YNi3 [R3m] by r²SCAN → mass density 7.79 g cm⁻³, E_coh 4.80 eV per atom, electronic density of states at the Fermi level N(E_F) 0.827 per eV per atom
Ba₂Pd₃PtTl₂In₂ [No. 5] by r²SCAN → mass density 9.35 g cm⁻³, signed distance to the hull of all other phases (positive above) 22 meV atom⁻¹, E_coh 3.72 eV per atom, electronic density of states at the Fermi level N(E_F) 0.57 per eV per atom
alpha-MoO3 [Pnma], no spin by r2SCAN+rVV10 → mass density 4.83 g cm⁻³, E_coh 5.71 eV per atom; vs experimental value: MoO3 (molybdite, orthorhombic, Pnma): density 4.692 g/cm³ (294 K); MoO3 (rhombic, Pnma): cohesive energy 5.5367 eV per atom (0 K)
YCrB4 [Pbam] by r2SCAN+rVV10 → mass density 5.21 g cm⁻³, signed distance to the hull of all other phases (positive above) -114 meV atom⁻¹, E_coh 6.27 eV per atom, electronic density of states at the Fermi level N(E_F) 0.04 per eV per atom; vs experimental value: density 5.14 g/cm³ (YCrB4 type)
Ga₂S₃ (digallium trisulfide) [No. 36] by r2SCAN+rVV10 → mass density 3.63 g cm⁻³, signed distance to the hull of all other phases (positive above) 11 meV atom⁻¹, E_coh 3.86 eV per atom; vs experimental value: Ga2S3 (Cc): cohesive energy 3.92 eV per atom (heats of formation); Ga2S3 (hexagonal): density 3.7 g/cm³
Be₃W₃H₁₆C₄O₁₂ [No. 218] by r2SCAN+rVV10 → mass density 3.27 g cm⁻³, E_coh 4.97 eV per atom
LiAsO₃ (lithium metaarsenate) [No. 52] by r2SCAN+rVV10 → mass density 4.86 g cm⁻³, signed distance to the hull of all other phases (positive above) 37 meV atom⁻¹, E_coh 4.38 eV per atom; vs experimental value: LiAsO3 (C2/c): density 3.66 g/cm³ (single crystal, pycnometry)
La7Ni8HfO16(O2)8 [P1] by r2SCAN+U → mass density 5.97 g cm⁻³, signed distance to the hull of all other phases (positive above) 180 meV atom⁻¹
Y₂VO₄(PO₄) [No. 119] by r²SCAN → mass density 4.23 g cm⁻³, signed distance to the hull of all other phases (positive above) 6 meV atom⁻¹, E_coh 6.54 eV per atom
Hf₂Te₃ [No. 119] by rev-vdW-DF2 → mass density 8.22 g cm⁻³, electronic density of states at the Fermi level N(E_F) 0.752 per eV per atom
VSn3 [P42/mnm] by PBEsol → mass density 7.46 g cm⁻³, signed distance to the hull of all other phases (positive above) 38 meV atom⁻¹, electronic density of states at the Fermi level N(E_F) 0.62 per eV per atom
SrLa₇Zr₆N₁₄ [No. 148] by r²SCAN → mass density 7.08 g cm⁻³, signed distance to the hull of all other phases (positive above) 38 meV atom⁻¹, E_coh 6.32 eV per atom, electronic density of states at the Fermi level N(E_F) 0.22 per eV per atom
W₂Ni₁₅GaSb₂ [No. 166] by r²SCAN → mass density 10.91 g cm⁻³, signed distance to the hull of all other phases (positive above) 90 meV atom⁻¹, E_coh 4.73 eV per atom, electronic density of states at the Fermi level N(E_F) 0.64 per eV per atom
ZnSnBi₂ [No. 122] by r2SCAN+rVV10 → mass density 7.34 g cm⁻³, E_coh 2.48 eV per atom, electronic density of states at the Fermi level N(E_F) 0.053 per eV per atom
KSr₃Ge₂Ta₂O₁₂ [No. 224] by r²SCAN → mass density 6.97 g cm⁻³, signed distance to the hull of all other phases (positive above) 123 meV atom⁻¹, E_coh 5.91 eV per atom, electronic density of states at the Fermi level N(E_F) 0.28 per eV per atom
CsCu₂VS₄ [No. 40] by r2SCAN+rVV10 → mass density 3.91 g cm⁻³, signed distance to the hull of all other phases (positive above) -27 meV atom⁻¹, E_coh 4.29 eV per atom